DFT results

compound	space group	functional	E_form [eV per atom]	experimental value
La6RhIn2	#189	DFT-r2SCAN	-0.52	-
Ba2FeAs2O6	#12	r²SCAN+U	-2.13	-
Pd31Si12	#150	DFT-r2SCAN	-0.58	-
Ti2Ir3Al2	#166	DFT-r2SCAN	-0.95	-
calcium fluoride	#189	DFT-r2SCAN	-4.20	CaF2 (fluorite, Fm-3m): formation enthalpy = -1228 kJ/mol (298.15 K)
Sr2Ir5B4	#69	DFT-r2SCAN	-0.65	-
HfZr2Al4C6	#166	DFT-r2SCAN	-0.59	-
nickel carbide	#182	DFT-r2SCAN	0.08	Ni3C (R-3c): formation enthalpy = 38.49 kJ/mol, or 0.09974 eV/atom (298 K)
Ba2Ge3	Cmcm	DFT-r2SCAN	-0.61	-
Pd4Ag3	#139	DFT-r2SCAN	-0.05	-
C18H14CuN8	#2	r²SCAN+rVV10	0.12	-
SrCa19	#123	DFT-r2SCAN	0.00	-
BiF3	Cmcm	DFT-r2SCAN	-2.60	BiF3 (phase not stated): formation enthalpy = -900 kJ/mol (298 K)
Ta2MnAl3	P63/mmc	DFT-r2SCAN	-0.36	-
CaVSbO6	#163	DFT-r2SCAN	-2.36	-
(VO)2F4·3H2O	#15	r²SCAN+U+rVV10	-1.94	-
TbGa3	P63/mmc	DFT-r2SCAN	-0.60	-
Rb4AgCu3F12	#139	r²SCAN+U	-2.31	-
Ba5Bi3O11	Amm2	DFT-r2SCAN	-2.10	-
C10H18N8S2	#15	r²SCAN+rVV10	-0.01	-
HfNbAu	#129	DFT-r2SCAN	-0.38	-
RbPrHgSe3	#63	r²SCAN+rVV10	-1.43	-
Mg2PtZn6	#12	DFT-r2SCAN	-0.26	-
LaRhPdSnSb	#129	DFT-r2SCAN	-0.95	-